Computed values

tetragonal AgTmS2 in I41md, tetragonal by r2SCAN+rVV10, at 0 K, by one route => spontaneous polarization 11.0 μC/cm²